First-principles data

According to DD-r2SCAN, C_N–N_O in sinoite (disilicon dinitride oxide) (ground-state configuration in each charge state) (remark: the supercell may bias an open shell's anisotropy; not checked against measurements) has a slope of the formation energy with tensile biaxial strain in the (001) plane (charge +1, Fermi level at the valence band top) of 143 meV/% and a slope of the formation energy with tensile strain under uniaxial stress along [100] (charge +1, Fermi level at the valence band top) of 140 meV/%.
According to hybrid DFT (HSE06), Al on Si's site next to interstitial H in alpha-quartz SiO2 (space group P3221) (in its lowest form at each charge) (remark: the supercell may bias an open shell's anisotropy; not checked against measurements) has a slope of the formation energy with tensile biaxial strain in the (001) plane (charge +1, Fermi level at the valence band top) of -63 meV/%, a slope of the formation energy with tensile strain under uniaxial stress along [100] (charge +1, Fermi level at the valence band top, minimum over orientations) of -51 meV/% and a slope of the formation energy with tensile strain under uniaxial stress along [100] (charge +1, Fermi level at the valence band top, maximum over orientations) of 0 meV/%.